At the DLPNO-CCSD(T)/CBS//B3LYP-D4 plus ωB97M-V/SMD solvation level, the process HF + GeH₂(OH)(SiH₃) → H₂O + GeH₂F(SiH₃) in the aqueous phase (undissociated species, c = 1 mol/L, pure H2O as implicit solvent only) (remark: checked against only a few measurements; the continuum hydrates HF too weakly) shows a Gibbs energy of reaction at 25 °C of -27.0 kJ/mol.
At the r²SCAN-D4/SMD//B3LYP-D4 level, the aqueous reaction Si(OH)2(CH3)(OSiH3) + NH2OH → Si(OH)2(CH3)(ONH2) + SiH3(OH) (undissociated molecules at 1 mol/L in pure water, no explicit solvent) (remark: checked against only a few measurements) shows a Gibbs energy of reaction at 25 °C of 17.5 kJ/mol.
At the LC-ωPBE-D3(BJ)/SMD//B3LYP-D4 level, the process HF + GeH(OH)(SiH₃)₂ → GeHF(OH)(SiH₃) + SiH₄ in the aqueous phase (undissociated species, c = 1 mol/L, pure H2O as implicit solvent only) (remark: checked against only a few measurements; the continuum hydrates HF too weakly) shows a Gibbs energy of reaction at 25 °C of -57.2 kJ/mol.
According to LC-ωPBE-D3(BJ)/SMD//B3LYP-D4, the process H₂O + SiF₃(SiH₂OH) → SiHF₃ + SiH₂(OH)₂ in the aqueous phase (undissociated species, c = 1 mol/L, pure H2O as implicit solvent only) (remark: checked against only a few measurements) has a Gibbs energy of reaction at 25 °C of -115.0 kJ/mol.
According to LC-ωPBE-D3(BJ)/SMD//B3LYP-D4, the aqueous-phase reaction between HCl and Sn(OH)₃(NHSn(OH)₃) producing Sn(OH)₃(NH₂) and SnCl(OH)₃ (undissociated species, c = 1 mol/L, pure H2O as implicit solvent only) (remark: checked against only a few measurements) has a Gibbs energy of reaction at 25 °C of -67.2 kJ/mol.
According to LC-ωPBE-D3(BJ)/SMD//B3LYP-D4, the aqueous reaction H2O + In(OH)2(OIn(OH)2(H2O))(H2O) → In(OH)3(H2O) + In(OH)3(H2O) (undissociated species, c = 1 mol/L, pure H2O as implicit solvent only) (remark: checked against only a few measurements) has a Gibbs energy of reaction at 25 °C of 31.7 kJ/mol.
According to DLPNO-CCSD(T)/CBS//B3LYP-D4 plus ωB97M-V/SMD solvation, the process H₂O₂ + GeCl₃(OGeH₃) → GeCl₃(OOH) + GeH₃(OH) in the aqueous phase (undissociated species, c = 1 mol/L, pure H2O as implicit solvent only) (remark: checked against only a few measurements) has a Gibbs energy of reaction at 25 °C of 31.8 kJ/mol.
According to PBE0-D3(BJ)/SMD//B3LYP-D4, the aqueous reaction Si(CH3)(NH2)2(NHSiH3) + H3PO4 → Si(CH3)(NH2)2(OP(O)(OH)2) + SiH3(NH2) (undissociated molecules at 1 mol/L in pure water, no explicit solvent) (remark: checked against only a few measurements) has a Gibbs energy of reaction at 25 °C of -77.9 kJ/mol.